First-principles data

## CsCl-type AlPd, substitutional manganese impurity at the palladium site, 1 in 16
AM05 results
average DOS within approximately ±0.4 eV of the Fermi level: 0.368 states/eV per atom

## hexagonal Hf2GeSb in P63/mmc, #194, substitutional tin impurity at the germanium site, 1 in 8
HSE results
average DOS within approximately ±0.4 eV of the Fermi level: 0.384 states/eV per atom

## monoclinic ZnIrSrO5 in C2/c, #15
GGA-PBEsol results
average DOS within approximately ±0.4 eV of the Fermi level: 0.605 states/eV per atom
spin polarization near E_F: -4.80 %
largest on-site spin moment: 0.549 μ_B

## monoclinic NiHf2Si2 in C2/m, #12
r2SCAN+rVV10 results
remark: doubtful: the average over energy may be far from the value at the Fermi level itself, and can even change the other way
average DOS within approximately ±0.4 eV of the Fermi level: 0.462 states/eV per atom

## tetragonal NiRuY2 in P4/mmm, #123, substitutional lutetium impurity at the yttrium site, 1 in 16
r²SCAN results
average DOS within approximately ±0.4 eV of the Fermi level: 0.442 states/eV per atom

## MgScPd4Ga2 in P4/mmm, Ag substituting for Pd, 1 in 16
HSE12 results
average DOS within approximately ±0.4 eV of the Fermi level: 0.320 states/eV per atom

## Heusler GaNi2Nb in Fm-3m, #225
r²SCAN results
average DOS within approximately ±0.4 eV of the Fermi level: 0.610 states/eV per atom

## monoclinic ordered In0.5Ga1.5NAs in Pm, #6, neutral indium-on-arsenic antisite defect (next to 3 Ga and 1 In), 32-atom cell
LDA results
average DOS within approximately ±0.4 eV of the Fermi level: 0.169 states/eV per atom

## trigonal ordered NbSe1.75S0.25 in P3m1, #156
rVV10 results
average DOS within approximately ±0.4 eV of the Fermi level: 0.580 states/eV per atom
E_mix (ref. NbSe2 and NbS2, both P-3m1): 0.540 meV/atom

## rhombohedral Al2CuAg2 in R3m, #160, neutral silver-site vacancy (next to 9 Ag and 3 Cu), 35-atom cell
GGA-PBEsol results
average DOS within approximately ±0.4 eV of the Fermi level: 0.308 states/eV per atom

## cubic Cu4YMg in F-43m, #216
HSE results
average DOS within approximately ±0.4 eV of the Fermi level: 0.335 states/eV per atom

## NiCuZnAl in P4mm, neutral Zn vacancy, 32-atom cell
HSE results
average DOS within approximately ±0.4 eV of the Fermi level: 0.264 states/eV per atom

## tetragonal La5CaS8 in I-4, #82, substitutional strontium impurity at the lanthanum site (site 1 of 2), 1 in 10
HSE results
average DOS within approximately ±0.4 eV of the Fermi level: 0.312 states/eV per atom

## orthorhombic AlGa2Hf2 in Fdd2, #43
GGA-PBEsol results
average DOS within approximately ±0.4 eV of the Fermi level: 0.493 states/eV per atom

## tetragonal CoHfGe in P4/nmm, #129, substitutional gallium impurity at the germanium site, 1 in 8
GGA-PBEsol results
average DOS within approximately ±0.4 eV of the Fermi level: 0.710 states/eV per atom

## AuAg12Sn6 in R-3, neutral O interstitial, 38-atom cell
GGA-PBEsol results
average DOS within approximately ±0.4 eV of the Fermi level: 0.331 states/eV per atom

## tetragonal V5Se4 in I4/m, #87, substitutional cobalt impurity at the vanadium site (12-fold site), 1 in 15
vdW-DF2 results
average DOS within approximately ±0.4 eV of the Fermi level: 0.838 states/eV per atom

## monoclinic BiAgAuSe3 in P21/m, #11, neutral silver-site vacancy, 24-atom cell
r²SCAN results
remark: doubtful: the cells may differ in a second way, such as a distortion that only some of them made, so their differences needn't come from the stated change
average DOS within approximately ±0.4 eV of the Fermi level: 0.129 states/eV per atom

## trigonal Mo3TaS7Se in P3m1, #156
LDA results
average DOS within approximately ±0.4 eV of the Fermi level: 0.194 states/eV per atom

## Cr3Si-type AlMo3, substitutional magnesium impurity at the aluminum site, 1 in 8
rMS-RPBEl results
average DOS within approximately ±0.4 eV of the Fermi level: 0.423 states/eV per atom

## tetragonal InSc in P4/mmm, #123
TM results
average DOS within approximately ±0.4 eV of the Fermi level: 0.865 states/eV per atom

## tetragonal Sc5PSe4 in I4/m, #87
HISS results
average DOS within approximately ±0.4 eV of the Fermi level: 0.318 states/eV per atom

## tetragonal W2Nb5 in I4/mmm, #139, neutral niobium-site vacancy (site 1 of 3), 35-atom cell
r2SCAN+SOC results
average DOS within approximately ±0.4 eV of the Fermi level: 0.947 states/eV per atom

## hexagonal InNbTaC in P-6m2, #187
BEEF-vdW results
average DOS within approximately ±0.4 eV of the Fermi level: 0.429 states/eV per atom

## hexagonal InZr3Hf3 in P63/m, #176, neutral hafnium-site vacancy, 28-atom cell
r2SCAN+SOC results
average DOS within approximately ±0.4 eV of the Fermi level: 0.929 states/eV per atom

## B2 RuV, substitutional antimony impurity at the vanadium site, 1 in 16
r²SCAN results
average DOS within approximately ±0.4 eV of the Fermi level: 0.991 states/eV per atom
spin polarization near E_F: 60.37 %
total magnetic moment per cell: 12.27 μ_B
largest on-site spin moment: 1.169 μ_B

## rhombohedral GaPd2La in R-3m, #166
r2SCAN+SOC results
average DOS within approximately ±0.4 eV of the Fermi level: 0.531 states/eV per atom

## Sr2Au4Ge3Sb in C222, La substituting for Sr, 1 in 6
HSE results
average DOS within approximately ±0.4 eV of the Fermi level: 0.310 states/eV per atom

## tetragonal Al3Pt4MgCa2 in P-4m2, #115, neutral platinum-site vacancy (site 3 of 3), 40-atom cell
GGA-PBEsol results
average DOS within approximately ±0.4 eV of the Fermi level: 0.423 states/eV per atom

## HfTaFe4 in F-43m
r²SCAN results
average DOS within approximately ±0.4 eV of the Fermi level: 0.700 states/eV per atom
spin polarization near E_F: 0.26 %
largest on-site spin moment: 2.362 μ_B

## trigonal IrAg2F6 in P-31m, #162
GGA-PBEsol results
average DOS within approximately ±0.4 eV of the Fermi level: 0.616 states/eV per atom
spin polarization near E_F: -46.61 %
largest on-site spin moment: 0.522 μ_B

## rhombohedral Al9LaCa2 in R-3m, #166
optPBE-vdW results
average DOS within approximately ±0.4 eV of the Fermi level: 0.450 states/eV per atom